DFT results

According to optB88-vdW, the (100) face of monoclinic ordered W₀.₅Mo₀.₅Si₂ (C2/m, #12) (11.7 Å thick) has a work function φ of 4.61 eV.

At the DFT-r2SCAN level, the (010) surface of SrCaZn4P4 (C2/m) (4.0 Å film) shows a valence band maximum below the vacuum level of 4.43 eV.